Calculated properties

[DFT (r2SCAN)] amorphous oxide of Ga and Zn in the atomic ratio 2:1, 24 Zn atoms, pristine, quenched model 7 (remark: not checked against measurements; a learned potential made the glass): mean initial-state Zn 1s binding-energy shift (of the 21 bonded to 4 O, relative to the mean of all) = 0.04 eV, mean initial-state Zn 1s binding-energy shift (of the 3 bonded to 5 O, relative to the mean of all) = -0.30 eV
[transition-state theory on HSE06//r2SCAN+rVV10 with r2SCAN+rVV10's prefactor] isolated Na adatom on a 1T-ZrS2 monolayer (remark: the same calculation in r2SCAN+rVV10 missed its lab check on barriers; the program warned about an electronic state; may depend on the cell and k-mesh): rate per path of hopping in the easiest direction (25 °C) = 1.6e+10 s⁻¹, rate per path of hopping in the easiest direction (100 °C) = 4.5e+10 s⁻¹
[r2SCAN+rVV10//rev-vdW-DF2] the reaction CH3OH* → CH3* + OH* on Ru(0001) precovered with 1.9 (MeCp) per nm², 1.59 nm² cell (remark: the same calculation in rev-vdW-DF2 missed its lab check on clean surfaces' barriers; the clean surface's cell may differ in width): energy of the transition state less that on the clean surface, both relative to the gas = -0.20 eV
[hybrid DFT (HSE06)] cubic Y2O3, Cl-for-O substitution (Cl_{O}), charge -1, spin 1, about C1 symmetry, nucleus: Y with 6 O at 2.27 to 2.33 Å, 3.62 Å from the atom with the most spin (remark: hardly checked against measurements for such a metal; the orbital term is left out, and may be large; the isotropic part lacks core polarization): isotropic ⁸⁹Y hyperfine coupling a = -11.8 MHz, axial ⁸⁹Y hyperfine coupling b (A∥ = a + 2b) = -0.73 MHz